Computed values

At the r2SCAN+rVV10 level, copper indium telluride (CuInTe2) (I-42d, #122) shows an elongation of the equilibrium crystal habit of 1.12, an ECS flatness of 1, a fractional area of the dominant set of symmetry-equivalent faces on the Wulff polyhedron of 52 %, an area-averaged γ of the equilibrium crystal shape (ECS) of 0.498 J/m2, a formation energy ΔE_f for a 5 nm crystallite of -0.212 eV atom⁻¹ and a sphericity of the Wulff shape of 0.92.
At the RPBE level, a (110) slab of Mn-Ru-Ga compound MnRu4Ga3 (Im-3m, #229) shows a non-dissociative N2 adsorption energy with the RPBE functional of -0.54 eV.
According to DFT-r2SCAN, a (111) slab of Zr-Zn-Ga compound Zr2Zn3Ga3 (Pmmm, #47) has a surface energy per unit area of 1.7 J/m2.
At the RPA on RPBE's orbitals, for r2SCAN+rVV10's lowest face level, CrB-type NbB shows an E_surf (RPA) of 3.45 J/m2.